We ran HSE06 on orthorhombic MgCdZn3Se5 (Imm2) and found that its formation energy is -0.9 eV per atom.

When hexagonal TiIrGe (P-6m2) is calculated with HISS, the bulk modulus is 234 GPa.